Simulation summary

| compound | symmetry | case | method | remark | result | experiment |
|---|---|---|---|---|---|---|
| YInCO | P63mc | - | r²SCAN | - | harmonic average of the effective mass of holes over crystal directions 0.531 m_0 | - |
| SrPb3S4 | R-3m | +1% axial strain along [1-100] at fixed cross-section | mBEEF | - | calculated VBM–CBM gap 1.45 eV | - |
| α-gallium oxide | R-3c | -3.6% (10-10) biaxial strain | HSE | - | calculated VBM–CBM gap 4.92 eV | unstrained Ga2O3 (α, corundum, R-3c): band gap 5.1 eV |
| LuHfZr2 | Cmmm | - | GGA-PBEsol | - | bulk elastic modulus 85 GPa | - |
| LuPt | Cmcm | on the lattice of YPt | WC | - | calculated VBM–CBM gap 0.00 eV | - |
| LuSc3N2O3 | Cm | - | DFT-LDA | doubtful: it includes the strain energy of another functional's geometry | enthalpy of mixing ΔH_mix from the C2/m end members Lu4N2O3 and Sc4N2O3 9.416 meV per atom | - |
| Ti4PtS5Se5 | P3m1 | - | sX-LDA | - | N(E) within ~0.4 eV of EF 0.164 states/eV per atom | - |
| Sr2AuP | Fm-3m | - | mTASK | - | conduction-band effective mass 0.20 m_0 | - |
| SrFeCoSi2 | I-4m2 | +1.5% biaxial strain in the (001) plane | GGA-PBEsol | - | cell volume per atom 16.3 Å³ per atom | - |
| SrRh2B2N | I4/mmm | pressure: 10 GPa | r²SCAN | without LO-TO splitting | maximum zone-center phonon frequency (no LO-TO splitting) 1238 1/cm | - |
| A15-type V3Ge | - | - | r²SCAN | - | N(E) within ~0.4 eV of EF 1.200 states/eV per atom; largest normal-mode wavenumber at the simulation cell's Brillouin-zone center 278.6 1/cm | - |
| WPt | Pmma | - | vdW-DF2 | - | cell volume per atom 16.7 Å³ per atom | - |